Formula, Case, Functional, Remark, Lowest principal static permittivity, Middle principal static permittivity, Highest principal static permittivity
"(Bi, Na) co-doped CaTiO₃ perovskite (1 Bi and 1 Na on Ca sites per 8 f.u.)", "lowest arrangement found, stress-free, space group Pm, pseudocubic axes a ≤ b ≤ c, single domain at 0 K and fixed strain", LDA, "the same calculation in r2SCAN+rVV10 missed its lab check; the perovskite cell's tilts and polarity may come from its cation order; the cell is polar, so this may be a frozen ferroelectric's response; r2SCAN+rVV10 overestimates undoped CaTiO3's permittivity", 114, 171, 203
rutile TiO2 with 1 Gd for Ti and 1 interstitial H in 16 formula units, "lowest arrangement found, stress-free, space group P1, the ideal rutile cell's axes a ≤ b, single domain at 0 K and fixed strain", LDA, "the same calculation in r2SCAN+rVV10 missed its lab check; the rutile cell can't hold a distortion that may lower it; the cell is polar, so this may be a frozen ferroelectric's response; undoped rutile TiO2 comes out much too soft", 107, 139, 220
anatase TiO₂/ZrO₂ (001) superlattice, "5 and 1 cation planes in turn, stress-free, space group C2, the ideal anatase cell's axes a ≤ b, single domain at 0 K and fixed strain", r2SCAN+rVV10 with PBEsol's Born charges and ε∞, "this method missed its lab check; functionals disagree on whether it's polar; the cell is polar, so this may be a frozen ferroelectric's response", 23.5, 74.8, 80.4
anatase-type TiO₂ with Ti-site co-doping by 1 Er and 1 Ta per 16 formula units, "lowest arrangement found, stress-free, space group P1, the ideal anatase cell's axes a ≤ b, single domain at 0 K and fixed strain", PBEsol, "the same calculation in r2SCAN+rVV10 missed its lab check; the cell is polar, so this may be a frozen ferroelectric's response", 28.3, 59.2, 71.7
"TiO₂/ZrO₂ superlattice (rutile phase, (101) stacking)", "3 and 1 cation planes in turn, stress-free, space group P21/c, the ideal rutile cell's axes, single domain at 0 K and fixed strain", LDA, the same calculation in r2SCAN+rVV10 missed its lab check; the rutile cell can't hold a distortion that may lower it; undoped rutile TiO2 comes out much too soft, 105, 175, 203
a (101) superlattice of rutile TiO2 and SnO2, "3 and 1 cation planes in turn, stress-free, space group Pc, the ideal rutile cell's axes, single domain at 0 K and fixed strain", r2SCAN+rVV10 with PBEsol's Born charges and ε∞, this method missed its lab check; the rutile cell can't hold a distortion that may lower it; a very soft mode makes the permittivity uncertain normal to the layers; functionals disagree on whether it's polar; undoped rutile TiO2 comes out much too soft, 41.5, 100, 650
perovskite CaTiO3 with 1 Pb for Ca in 8 formula units, "stress-free, space group Pm, pseudocubic axes a ≤ b ≤ c, single domain at 0 K and fixed strain", PBEsol, "the same calculation in r2SCAN+rVV10 missed its lab check; the perovskite cell's tilts and polarity may come from its cation order; the cell is polar, so this may be a frozen ferroelectric's response; r2SCAN+rVV10 overestimates undoped CaTiO3's permittivity", 149, 241, 470
perovskite (SrTiO₃)_8 containing 6 Sr-site Ca and 6 Ti-site Hf, "one quasi-random cell, stress-free, space group P1, pseudocubic axes a ≤ b ≤ c, single domain at 0 K and fixed strain", LDA, "the same calculation in r2SCAN+rVV10 missed its lab check; the perovskite cell's tilts and polarity may come from its cation order; the cell is polar, so this may be a frozen ferroelectric's response; omits the quantum motion that keeps real SrTiO3 non-polar", 27.1, 35.0, 55.5
"(Zn, Nb) co-doped CaTiO₃ perovskite (1 Zn and 2 Nb on Ti sites per 8 f.u.)", "lowest arrangement found, stress-free, space group P1, pseudocubic axes a ≤ b ≤ c, single domain at 0 K and fixed strain", LDA, "the same calculation in r2SCAN+rVV10 missed its lab check; the cell is polar, so this may be a frozen ferroelectric's response; r2SCAN+rVV10 overestimates undoped CaTiO3's permittivity", 75.7, 138, 197
perovskite SrTiO3 with 4 Ba for Sr in 8 formula units, "one quasi-random cell, (111) film clamped to the lattice of SrRuO3, space group Cc, pseudocubic axes a ≤ b ≤ c, single domain at 0 K and fixed strain", PBEsol, "the same calculation in r2SCAN+rVV10 missed its lab check; functionals disagree over twofold along one direction; for one orientation of the dopants; the cell is polar, so this may be a frozen ferroelectric's response; omits the quantum motion that keeps real SrTiO3 non-polar", 89.8, 149, 149
rutile-type TiO₂ with 1 B and 1 Ta substituted on the Ti sublattice per 16-formula-unit cell, "lowest arrangement found, stress-free, space group P1, the ideal rutile cell's axes a ≤ b, single domain at 0 K and fixed strain", r2SCAN+rVV10 with PBEsol's Born charges and ε∞, "this method missed its lab check; the rutile cell can't hold a distortion that may lower it; the cell is polar, so this may be a frozen ferroelectric's response; undoped rutile TiO2 comes out much too soft", 121, 143, 175
anatase-type TiO₂ with Ti-site co-doping by 1 Y and 1 V per 16 formula units, "lowest arrangement found, stress-free, space group P1, the ideal anatase cell's axes a ≤ b, single domain at 0 K and fixed strain", LDA, "the same calculation in r2SCAN+rVV10 missed its lab check; a very soft mode makes the permittivity uncertain along one axis; the cell is polar, so this may be a frozen ferroelectric's response", 26.5, 43.0, 124
perovskite BaTiO₃/BaSnO₃ (110) superlattice, "2 and 2 cation planes in turn, stress-free, space group Pma2, pseudocubic axes a ≤ b, single domain at 0 K and fixed strain", PBEsol, "the same calculation in r2SCAN+rVV10 missed its lab check; the cell is polar, so this may be a frozen ferroelectric's response", 22.6, 36.3, 68.4
"(Sc, Cl) co-doped rutile TiO₂ with 1 Sc replacing Ti and 1 Cl replacing O in 16 formula units", "lowest arrangement found, stress-free, space group Cm, the ideal rutile cell's axes a ≤ b, single domain at 0 K and fixed strain", r2SCAN+rVV10 with PBEsol's Born charges and ε∞, "this method missed its lab check; the rutile cell can't hold a distortion that may lower it; the cell is polar, so this may be a frozen ferroelectric's response; undoped rutile TiO2 comes out much too soft", 33.1, 145, 180
rutile-structured TiO₂ with 2 indium substituted for titanium and 1 missing oxygen atom per 24 formula units, "lowest arrangement found, stress-free, space group P1, the ideal rutile cell's axes a ≤ b, single domain at 0 K and fixed strain", PBEsol, "the same calculation in r2SCAN+rVV10 missed its lab check; the rutile cell can't hold a distortion that may lower it; a very soft mode makes the permittivity uncertain along one axis; the cell is polar, so this may be a frozen ferroelectric's response; undoped rutile TiO2 comes out much too soft", 109, 216, 640
CaTiO₃ perovskite with combined Bi_Ca and K_Ca substitution (1 and 1 per 8 f.u.), "lowest arrangement found, stress-free, space group Pmm2, pseudocubic axes a ≤ b ≤ c, single domain at 0 K and fixed strain", r2SCAN+rVV10 with PBEsol's Born charges and ε∞, "this method missed its lab check; the perovskite cell's tilts and polarity may come from its cation order; a very soft mode makes the permittivity uncertain along one axis; functionals disagree over twofold along one direction; functionals give different space groups; the cell is polar, so this may be a frozen ferroelectric's response; r2SCAN+rVV10 overestimates undoped CaTiO3's permittivity", 28.0, 152, 448
"B1 MgO in which 2 Mg atoms are replaced by Nb and 6 more by Li, in 16 formula units", "lowest arrangement found, stress-free, space group Fmmm, pseudocubic axes a ≤ b ≤ c, single domain at 0 K and fixed strain", r2SCAN+rVV10 with PBEsol's Born charges and ε∞, "this method missed its lab check; r2SCAN+rVV10 misses the rise in permittivity seen in real (Be,Mg)O films", 13.3, 14.6, 15.8
perovskite-structured KTaO₃, "(110) film at +2% biaxial strain, space group Cmm2, pseudocubic axes a ≤ b, single domain at 0 K and fixed strain", LDA, "the same calculation in r2SCAN+rVV10 missed its lab check; the cell is polar, so this may be a frozen ferroelectric's response; the soft mode is very sensitive to the pseudopotentials", 47.9, 111, 147
perovskite-type BaTiO₃ containing 4 K on Ba sites and 4 Nb on Ti sites per 8 formula units, "one quasi-random cell, stress-free, space group Cc, pseudocubic axes a ≤ b ≤ c, single domain at 0 K and fixed strain", r2SCAN+rVV10 with PBEsol's Born charges and ε∞, "this method missed its lab check; the cell is polar, so this may be a frozen ferroelectric's response", 81.4, 184, 238